Calculated properties

Within r²SCAN, Cu substituting for Al at the NiAl(110)/Si-terminated 3C-SiC(111) coincidence interface (one solute atom per 1.16 nm², matched at 10:14 surface cells, rotated by 10.9°, SiC strained by 1.4% and -0.6%) (remark: not checked against measurements; an idealized interface, with no sites tried inside the SiC) is found to have a lowest segregation energy, referenced to a substitutional site in bulk NiAl (negative values favour segregation) of -0.29 eV.

Within r²SCAN, Mn on a Ni site at the Σ7 (321)[1̄11] symmetric tilt grain boundary of CsCl-structured NiAl (substituting for Ni 0.5 Å from the boundary plane, one solute atom per 0.92 nm²) (remark: not checked against measurements) is found to have a ΔE_seg from a substitutional site in bulk NiAl (negative = attractive) of -0.34 eV.